Task: estimate the r2SCAN+rVV10 result for the reaction N-H* + MoCl5 → N-MoCl4* + HCl at a full inhibitor layer of HCOOH (bound by HCOOH + NH2* → CHO2* + NH3; 4.3 per nm²) on a-Si3N4 with 4.3 NH2/nm² and 4.3 NH/nm² (surface cell area 1.16 nm²) (remark: one patch of a glass that a learned potential made; the slab has a lower form).
Answer: r‡(H–Cl) for the reacting atoms 1.47 Å, r‡(Mo–N) for the reacting atoms 2.03 Å, r‡(N–H) for the reacting atoms 1.46 Å and r‡(Mo–Cl) for the reacting atoms 2.82 Å

Q: What does r2SCAN+rVV10 give for the reaction O-H* + HfCl4 → O-HfCl3* + HCl at a full inhibitor layer of 1,2,4-triazole (bound by triazole + OH* → C2H2N3* + H2O; 3.4 per nm²) on amorphous SiO2 with 4.1 OH per nm² (1.45 nm² cell) (remark: one patch of a glass that a learned potential made; the slab has a lower form)?
A: The r‡(H–Cl) for the reacting atoms is 1.43 Å, the r‡(Hf–O) for the reacting atoms is 2.23 Å, the r‡(O–H) for the reacting atoms is 1.43 Å and the r‡(Hf–Cl) for the reacting atoms is 2.69 Å.

Q: What does r2SCAN+rVV10 give for the reaction O-H* + MoO2Cl2 → O-MoO2Cl* + HCl at a full inhibitor layer of butanethiol (bound by BuSH + OH* → C4H9S* + H2O; 3.1 per nm²) on amorphous Ta2O5 with 4.7×10¹⁴ OH/cm² (surface cell area 1.27 nm²) (remark: one patch of a glass that a learned potential made; the slab has a lower form)?
A: The r‡(H–Cl) for the reacting atoms is 1.49 Å, the r‡(Mo–O) for the reacting atoms is 1.93 Å, the r‡(O–H) for the reacting atoms is 1.27 Å and the r‡(Mo–Cl) for the reacting atoms is 2.89 Å.

Task: estimate the r2SCAN+rVV10 result for the reaction [C4H10O3P]H* + HfCl4 → [C4H10O3P]HfCl3* + HCl at a full inhibitor layer of butylphosphonic acid (bound by BuPO3H2 + OH* → PC4H10O3* + H2O; 3.3 per nm²) on amorphous HfO2 with 6.7 OH per nm² (1.19 nm² cell) (remark: an unconfirmed saddle; one patch of a glass that a learned potential made).
Answer: r‡(H–Cl) for the reacting atoms 1.44 Å, r‡(Hf–O) for the reacting atoms 2.20 Å, r‡(O–H) for the reacting atoms 1.38 Å and r‡(Hf–Cl) for the reacting atoms 2.71 Å